DFT results

formula; system; method; remark; d_min(Si–F) [angstrom]; longest Si–F bond [angstrom]; length of the Si-O bond to the substrate [angstrom]; height h above the top non-H atom of the adsorbate-free slab [angstrom]
clean (010) surface of β-Ga2O3; "Si atom (in F3Si; bonded to 3 F, and to O of the surface) of reacted SiF4 (split into F3Si (on Ga and O) and F (on Ga)), 0.73 nm⁻² coverage"; r2SCAN+rVV10; "the surface is metastable, as it has a lower form; other products may be lower"; 1.56; 1.63; 1.58; 1.9